Computed values

crystal  system  theory  remark  thermodynamically stable charge state for all Fermi levels in the gap of amorphous InGaZnO<sub>4</sub> [e]
O vacancy with 2 added F atoms near the amorphous SiO<sub>2</sub>/amorphous InGaZnO<sub>4</sub> interface  at a depth of 6.4 Å in amorphous InGaZnO<sub>4</sub> from interface 1  HSE06 hybrid DFT  one site in one model; shallow levels aren't counted  0.00
Ti_Ga with added H near the a-Al<sub>2</sub>O<sub>3</sub>/a-InGaZnO<sub>4</sub> interface  at a depth of 2.2 Å in amorphous InGaZnO<sub>4</sub> from interface 1  r2SCAN meta-GGA  one site in one model; shallow levels aren't counted  2
O vacancy with added F near the amorphous HfO<sub>2</sub>/amorphous InGaZnO<sub>4</sub> interface  at a depth of 0.0 Å in amorphous HfO<sub>2</sub> from interface 1  r2SCAN meta-GGA  one site in one model; shallow levels aren't counted; includes a wider rearrangement of the stack  1